Simulation summary

HSE06 hybrid DFT run on c-BN, P interstitial defect (Pᵢ) (remark: the guest may have taken a host atom's site) finished: distance from the P atom to its nearest neighbour, N (charge +3) = 1.68 Å, distance from the P atom to its nearest neighbour, N (charge +1) = 1.68 Å, distance from the P atom to its nearest neighbour, N (charge 0) = 1.69 Å